First-principles data

bixbyite indium oxide, Zn–Zn complex (Zn(In)–Zn(In)), charge -1, spin 1/2, on the In site with 6 O at a mean 2.18 Å and the In site with 6 O at a mean 2.19 Å, about C1 symmetry, nucleus: In with 6 O at 2.13 to 2.25 Å, 2.25 Å from the atom with the most spin
functional: DD-PBE0 on HSE06 geometries
remark: this charge is never the stable one
quadrupole coupling eQVzz/h of ¹¹⁵In: 164 MHz
net spin on the atom (in its Voronoi cell): -0.005 electrons

diamond (carbon), substitutional In dopant (In(C)), charge +1, spin 1, about C3v symmetry, nucleus: In with 12 C at 1.88 to 2.59 Å, part of the defect, 1.93 Å from the atom with the most spin
functional: hybrid DFT (HSE06)
quadrupole coupling eQVzz/h of ¹¹⁵In: -761 MHz
field-gradient asymmetry η: 0.00
net spin on the atom (in its Voronoi cell): 0.148 electrons
net s spin on the atom (in its PAW sphere): -0.017 electrons
net p spin on the atom (in its PAW sphere): 0.262 electrons
net d spin on the atom (in its PAW sphere): 0.077 electrons

gallium nitride, In–Fe complex (In(Ga)–Fe(Ga)), charge 0, spin 5/2, about Cs symmetry, nucleus: In with 4 N at 2.10 to 2.11 Å, part of the defect, 3.21 Å from the atom with the most spin
functional: PBEsol on HSE06 geometries
quadrupole coupling eQVzz/h of ¹¹⁵In: 30.5 MHz
net spin on the atom (in its Voronoi cell): 0.014 electrons

IGZO (space group P2/m), vacancy–W complex (V(Zn)–W(In)), Ga and Zn ordered in rows, charge 0, spin 1/2, on the In site with 6 O at a mean 2.19 Å, about C1 symmetry, nucleus: In with 6 O at 2.15 to 2.22 Å, 3.32 Å from the atom with the most spin
functional: PBEsol on HSE06 geometries
remark: sensitive to the k-mesh
quadrupole coupling eQVzz/h of ¹¹⁵In: 158 MHz
net spin on the atom (in its Voronoi cell): 0.010 electrons

monoclinic hafnium oxide (space group P2_1/c), La–In complex (La(Hf)–In(Hf)), charge -1, spin 1/2, about C1 symmetry, nucleus: In with 6 O at 2.08 to 2.26 Å, part of the defect, 2.69 Å from the atom with the most spin
functional: PBEsol on HSE06 geometries
remark: this charge is never the stable one
quadrupole coupling eQVzz/h of ¹¹⁵In: -83.6 MHz
net spin on the atom (in its Voronoi cell): -0.003 electrons